First-principles data

## Sr2Sc4S5O3 (space group Amm2)
DFT (r2SCAN) results
remark: doubtful: the cell and its end members may not have kept one structure
energy of mixing from SrSc2O4 and SrSc2S4 in the Cmcm structure: 132.7 meV/atom